Computed values

Task: estimate the HSE06 result for SrZn2GaGe (I4mm).
Answer: density of states within about 0.2 eV of the Fermi level 0.197 states/eV per atom, shear modulus (Hill average) 45.55 GPa, Young's modulus (Hill average) 108.1 GPa, elastic constant C11 112.8 GPa, elastic constant C12 27.58 GPa and elastic constant C13 30.15 GPa

Q: What does HSE06 give for Cu2ZrBi2 (P-3m1)?
A: The density of states within about 0.2 eV of the Fermi level is 0.290 states/eV per atom.

Task: estimate the WC result for Pt5InGe (P4/mmm).
Answer: density of states within about 0.2 eV of the Fermi level 0.465 states/eV per atom

Task: estimate the OFR2 result for MgY2Rh (P4/mmm).
Answer: density of states within about 0.2 eV of the Fermi level 0.796 states/eV per atom

Task: estimate the r2SCAN+SOC result for PtB (P63/mmc).
Answer: density of states within about 0.2 eV of the Fermi level 0.437 states/eV per atom and mean Fermi velocity 5.256 10⁵ m/s

Q: What does vdW-DF3-opt2 give for WTa2S5Te (P3m1)?
A: The density of states within about 0.2 eV of the Fermi level is 0.826 states/eV per atom.

Task: estimate the r2SCAN+D3(BJ)-ATM result for Au2PdSn (R3m).
Answer: density of states within about 0.2 eV of the Fermi level 0.387 states/eV per atom and mean Fermi velocity 8.623 10⁵ m/s

Q: What does r2SCAN+D3(BJ)-ATM give for In3AlNAs3 (Cm)?
A: The density of states within about 0.2 eV of the Fermi level is 0.063 states/eV per atom.